Simulation summary

1. X1 oxyorthosilicate-type La$_2$SiO$_5$($\bar{1}$01) covered by Ag(111): r²SCAN+rVV10 interfacial distance 2.16 Å
2. orthorhombic perovskite-type NaTaO$_3$(010) covered by Os(0001): r²SCAN+rVV10 interfacial distance 2.23 Å
3. orthorhombic perovskite-type SrHfO$_3$(001) covered by Pt(111): r²SCAN+rVV10 interfacial distance 1.99 Å
4. Mo(110) on LaOBr(001) (matlockite structure): r²SCAN+rVV10 interfacial distance 2.41 Å
5. Ru(0001) on In2O3(110) (bixbyite structure): r²SCAN+rVV10 interfacial distance 1.53 Å
6. Cu(111) on AlF3(11−20) (rhombohedral trifluoride structure): r²SCAN+rVV10 interfacial distance 2.40 Å
7. orthorhombic perovskite-type SrHfO$_3$(001) covered by Pt$_3$Sn(111): r²SCAN+rVV10 interfacial distance 2.06 Å
8. MnP-type PtSi(111) covered by Mo(110): r²SCAN+rVV10 interfacial distance 1.99 Å